r²SCAN gives InAs with a La0.8Y0.2O1.09N0.27 overlayer (remark: a learned potential made the glass; this method failed its lab check) an insulator mass density ρ of 5.688 g/cm3 and an insulator ε∞ of 4.686.
r²SCAN predicts that the VSi2/Si(001) interface, with Pt segregated at the interface has an interface energy per unit area of 1.26 J/m².
r2SCAN+rVV10 with HSE06 band edges gives TiC(100) deposited on tetragonal ZrO2(100) (remark: this method failed a lab check: a barrier's change between two metals on one substrate) a Schottky barrier height for electrons of 2.30 eV and a Schottky barrier height for holes of 3.39 eV.
r²SCAN predicts that the Ti3Sb/ZnTe(110) interface has an interface energy per unit area of 0.32 J/m².
r2SCAN with hybrid band edges predicts that SiGe with a La0.6Sc0.4O1.5 overlayer (remark: a learned potential made the glass; this method failed its lab check) has a conduction band offset Ec(La0.6Sc0.4O1.5) − Ec(SiGe) of 2.209 eV and a valence band offset Ev(SiGe) − Ev(La0.6Sc0.4O1.5) of 2.282 eV.
HSE06 with spin–orbit coupling gives Al0.75Ga0.25N/Al0.0625Ga0.9375N on AlN(0001) (remark: this method failed a lab check: barrier for holes) a valence band offset Ev(Al0.75Ga0.25N) − Ev(Al0.0625Ga0.9375N) of -0.702 eV.
r²SCAN gives Pt2Si on Si(111), with segregated Sb an interface energy per unit area of 0.55 J/m².
r2SCAN+rVV10 predicts that 4H SiC(11-20) on I-42m Cu2ZnGeS4(001) has a work of interfacial separation of 1.21 J/m², a shortest nearest-neighbor distance across the interface of 1.92 Å and an interface dipole potential step ΔV of 1.21 eV.
r²SCAN predicts that HfO2 with a BiSb metal gate (remark: a learned potential made the glass; this method failed a lab check: effective work function on HfO₂) has an effective workfunction Φ_eff of 4.486 eV.
a dielectric-dependent hybrid with spin–orbit coupling predicts that YInO3/LaGa0.75Sc0.25O3 on YInO3(001) (remark: this method failed a lab check: barrier for electrons) has a conduction band offset Ec(LaGa0.75Sc0.25O3) − Ec(YInO3) of 1.326 eV.
r2SCAN+rVV10 predicts that Fm-3m Co2FeSi(110) on R3c BiFeO3(11-20) has a shortest nearest-neighbor distance across the interface of 1.85 Å and an interface dipole potential step ΔV of -0.24 eV.
r²SCAN predicts that Al2O3 with a crystalline MoAlN2 metal gate, interfacial oxygen 4.5 nm⁻² (remark: a learned potential made the glass; this method failed its lab check) has an effective workfunction Φ_eff of 4.919 eV.